| Compound | Case | Method | Remark | Initial-state O 1s core-level shift (CLS) from the mean O binding energy in the defect-free film [eV] | Initial-state O 1s core-level shift (CLS) from the same atom's binding energy in the pristine structure [eV] |
|---|---|---|---|---|---|
| amorphous InGaZnO₄ quenched at 3 K/ps | O atom (bonded to 1 In and 2 Ga; 3.18 Å from the defect) at an O vacancy (charge 0; the missing O was bonded to 3 In; nearest metals In at 1.7 Å, In at 2.1 Å, In at 2.4 Å, Ga at 2.9 Å and Ga at 3.5 Å) | DFT (r2SCAN) | not checked against measurements; a learned potential made the glass; with the core hole its sign may differ | 0.14 | 0.34 |